{"formula": "Pb3Sr2O8", "sg": "C2/m", "xc": "r2SCAN meta-GGA", "formation energy [eV per atom]": -1.72}
{"formula": "Si2BAs", "sg": "I-42d", "xc": "r2SCAN+rVV10", "shear modulus [GPa]": 96, "Young's modulus [GPa]": 225}
{"formula": "GaMg2PN4", "sg": "Pmn2_1", "xc": "r2SCAN meta-GGA", "lattice thermal conductivity in its best direction at 300 K by the Boltzmann equation in r2SCAN [W/(m K)]": 50.43}
{"formula": "GaMg2SbN4", "sg": "Pc", "xc": "at 0 K, r2SCAN+rVV10", "largest clamped Pockels coefficient r [pm/V]": 1.39, "largest clamped n³r [pm/V]": 16.4, "clamped n³r over the permittivity along the field in the best direction [pm/V]": 1.69}
{"formula": "Co7Ir", "sg": "P-6m2", "xc": "r2SCAN meta-GGA", "volume [Å³ per atom]": 11.2}
{"formula": "NbIBr3", "sg": "Immm", "case": "(013) surface", "xc": "r2SCAN+rVV10", "surface energy [J/m²]": 0.15}
{"formula": "ScHf4N5", "sg": "R-3m", "xc": "r2SCAN meta-GGA", "density [g/cm³]": 11.93, "energy above competing phases [meV/atom]": 22, "cohesive energy [eV/atom]": 7.32, "states at Fermi level [per eV per atom]": 0.28}
{"formula": "Ruddlesden-Popper CoSr2O4", "xc": "r2SCAN meta-GGA", "density [g/cm³]": 5.53, "energy above competing phases [meV/atom]": 18, "cohesive energy [eV/atom]": 5.09, "states at Fermi level [per eV per atom]": 0.29}